Crystal  Space group  System  Theory  Remark  Result
PtPdGeSi  Pmn21  (100) surface, 5.4 Å film  r2SCAN+rVV10  doubtful: it includes the strain energy of another functional's geometry  surface formation energy 1.61 J m-2
ZnHgSeTe  R3m  In$_{Hg}$, on 1 of 7 sublattice sites  PW91  doubtful: it includes the strain energy of another functional's geometry  substitution energy E$_{sub}$ -0.23 eV
orthorhombic BaH$_{2}$  -  (100) surface, slab thickness = 9.9 Å  HSE06@PBE  -  calculated smallest valence-to-conduction band gap at the same k-point 4.037 eV
Zn$_{2}$CdMgO$_{4}$  Cm  -  PBE+D3(BJ)  doubtful: it includes the strain energy of another functional's geometry  formation energy from the elements -1.64 eV per atom
CuNi$_{2}$  I4/mmm  (100) surface, slab thickness = 6.2 Å  GGA-PBE  -  near-Fermi-level density of states (DOS, window half-width ≈ 0.2 eV) 1.378 states/eV per atom; near-E$_{F}$ spin polarization -69.95 %; maximum local spin moment 0.646 Bohr magnetons
Zr$_{2}$O$_{2}$TeS  P2$_{1}$  -  GGA-PBE  -  harmonic mean of the directional hole effective masses 0.672 m₀; VRH shear modulus G 40.42 GPa; Young's modulus (Voigt–Reuss–Hill average) 108.3 GPa; frequency of the highest optical mode at Γ in the computed cell 487.7 cm⁻¹; formation energy referenced to the P213 phases of ZrOS and ZrOTe 31.48 meV per atom; Poisson's ratio (Voigt–Reuss–Hill average) 0.340
MnP-type CrP  -  (010) surface, slab thickness = 7.5 Å  r²SCAN  doubtful  surface formation energy 2.27 J m-2
CaFCl  Pmmn  Se$_{Cl}$, biaxial ε$_{∥}$ = +1.2% on (100), 25% Se  HSE06@PBE  -  calculated largest spacing between adjacent energy levels near the Fermi level 4.031 eV; calculated HOMO-LUMO energy gap ΔE$_{HL}$ 1.171 eV; total magnetic moment per cell 1 Bohr magnetons; maximum local spin moment 0.346 Bohr magnetons